Computed values

BaAu<sub>2</sub>GaAl (Cmme), Au-site Cd (Cd<sub>Au</sub>) (4-fold site), 1 in 12 / DFT (LDA) (remark: doubtful: it includes the strain energy of another functional's geometry) / substitution energy: 0.9 eV
ilmenite-type NiTiO<sub>3</sub>, Ni-site vanadium, 1 in 8 / DFT-r2SCAN / substitution energy: -2.4 eV
Ta<sub>2</sub>WSe<sub>2</sub>Te<sub>4</sub> (P3m1), Se-site As (As<sub>Se</sub>) (site 1 of 2), 1 in 8 / MACE-MPA-0 (machine-learned potential) (remark: doubtful: it includes the strain energy of another functional's geometry) / substitution energy: 1.3 eV
Ba<sub>2</sub>WO<sub>3</sub>F<sub>4</sub> (Cc), O-site H (H<sub>O</sub>) (site 2 of 3), 1 in 12 / DFT-PBEsol / substitution energy: 4.2 eV
ScTe (P63/mmc), Na substituting for Sc, 1 in 16 / DFT-HSE06 / substitution energy: -0.2 eV
CrPt<sub>4</sub>Cu<sub>3</sub> (C2/m), Cu-site Pd (Pd<sub>Cu</sub>) (next to 4 Cr and 8 Pt), 1 in 12 / DFT-PBEsol / substitution energy: 0.1 eV
Ga<sub>8</sub>P<sub>7</sub>As (Fmm2), Ga-site Cd (Cd<sub>Ga</sub>) (site 4 of 4), 1 in 24 / r²SCAN+D3(BJ) (remark: doubtful) / substitution energy: 1.5 eV
Li<sub>8</sub>Pb<sub>3</sub> (C2/m), Pb-site Ge (Ge<sub>Pb</sub>) (14-fold site), 1 in 9 / OFR2 (remark: doubtful: it includes the strain energy of another functional's geometry) / substitution energy: 0.1 eV
4H-BaRuO3 (P63/mmc), Fe substituting for Ru, 1 in 8 / DFT (LDA) (remark: doubtful: it includes the strain energy of another functional's geometry) / substitution energy: -0.2 eV
Ti<sub>4</sub>VGa<sub>3</sub> (I4/mmm), Ga-site Cd (Cd<sub>Ga</sub>) (8-fold site), 1 in 12 / DFT-PBEsol / substitution energy: 1.6 eV
La<sub>2</sub>Pd<sub>4</sub>GeAs<sub>3</sub> (C222), As-site Si (Si<sub>As</sub>) (5-fold site), 1 in 9 / DFT-r2SCAN / substitution energy: 0.1 eV
NaH<sub>3</sub>Co<sub>2</sub>Mo<sub>2</sub>O<sub>10</sub> (C2/m), Co-site Cu (Cu<sub>Co</sub>), 1 in 4 / DFT-HSE06 (remark: doubtful: it includes the strain energy of another functional's geometry) / substitution energy: 1.9 eV
BaMg<sub>2</sub>SbBi (P3m1), Sb-site Sn (Sn<sub>Sb</sub>), 1 in 9 / DFT-PBEsol (remark: doubtful) / substitution energy: 1.3 eV
MgV2O4 (I41/amd), Nb substituting for Mg, 1 in 4 / r²SCAN+D3(BJ) (remark: not the ground state; doubtful: the cell's symmetry or starting geometry may have kept it from a lower structure) / substitution energy: 2.9 eV
stannite-type Cu<sub>2</sub>ZnGeSe<sub>4</sub>, Ge-site Al (Al<sub>Ge</sub>), 1 in 4 / DFT (LDA) (remark: doubtful: it includes the strain energy of another functional's geometry) / substitution energy: -1.5 eV
BaAuZn<sub>2</sub>Ge (I4mm), Au-site Ag (Ag<sub>Au</sub>), 1 in 5 / DFT-PBEsol / substitution energy: 0.8 eV
H<sub>2</sub>InAsO<sub>5</sub> (P-1), In-site Pb (Pb<sub>In</sub>), 1 in 4 / DFT (LDA) (remark: doubtful: it includes the strain energy of another functional's geometry) / substitution energy: 2.5 eV
Ba<sub>2</sub>Pt<sub>5</sub>Ga<sub>4</sub> (Fmmm), Ga-site Zn (Zn<sub>Ga</sub>), 1 in 12 / r²SCAN+SOC (remark: doubtful: it includes the strain energy of another functional's geometry) / substitution energy: 0.3 eV
Zr5S2Se8 (P-1), Sb substituting for S, 1 in 4 / DFT-r2SCAN (remark: doubtful: it includes the strain energy of another functional's geometry) / substitution energy: 3.1 eV
Hg<sub>3</sub>Zn<sub>3</sub>S<sub>4</sub>Se<sub>2</sub> (Pmm2), Zn-site Cu (Cu<sub>Zn</sub>) (site 3 of 3), 1 in 6 / DFT-r2SCAN / substitution energy: 1.7 eV
L12 Ni3Sn (Pm-3m), Zn substituting for Sn, 1 in 8 / PET-MAD-S 1.6 (machine-learned potential) / substitution energy: 0.2 eV
MoVS3Se (P1), Nb substituting for Mo (next to 4 S and 2 Se), 1 in 4 / DFT-r2SCAN (remark: doubtful: it includes the strain energy of another functional's geometry) / substitution energy: -0.8 eV
MgHfNiZn (F-43m), Mg-site In (In<sub>Mg</sub>), 1 in 8 / DFT-PBEsol / substitution energy: -0.3 eV
TiCoSi (P31m), Si-site Re (Re<sub>Si</sub>) (next to 6 Co and 3 Ti), 1 in 9 / DFT-r2SCAN / substitution energy: 2.9 eV